Formula & Symmetry & System & Functional & Remark & Result \\
\hline
Si₂CGe & P3m1 & - & DFT-PBE & - & unit-cell edge length a 3.531 Å; c 5.964 Å; mass density 3.631 g cm⁻³; mean nearest-neighbour (NN) spacing 2.059 Å; minimum atomic pair distance r_min 1.919 Å \\
Mn₃TiNb₂P₆ & P3̄1m & - & SevenNet-0 (machine-learned potential) & - & heat of formation -0.79 eV/atom \\
BiSb₃Se₂Te₄ & R3m & - & PBE+D3(BJ) & - & unit-cell edge length a 4.217 Å; c 58.69 Å \\
Ag4LiZn3 & Im-3m & - & PET-OMat-S (machine-learned potential) & - & heat of formation -0.13 eV/atom \\
Rb₃AuO₂ & R3̄c & Cd-for-Au substitution, substitution level 1/4 & DFT-PBE & doubtful: the moment doesn't fit the electron count, so bands are partly filled on this k-mesh & M_tot per cell 0.585 μB; maximum atom-resolved spin moment 0.083 μB \\
PbSnSTe & R3m & (112̄0)-oriented surface, 8.8 Å thick film & hybrid DFT (HSE06) & - & valence band maximum below the vacuum level 4.90 eV \\
In₂AlP₃ & P3m1 & (112̄0)-oriented surface, 8.2 Å thick film & DFT-PBE & - & mean nearest-neighbour (NN) spacing 2.451 Å; slab thickness between the outermost nuclei 6.861 Å; minimum atomic pair distance r_min 2.342 Å \\
CsCdI₂Br & P4/mmm & - & DFT (r2SCAN) & - & maximum zone-centre phonon frequency ω_max of the modelled cell 147.3 1/cm \\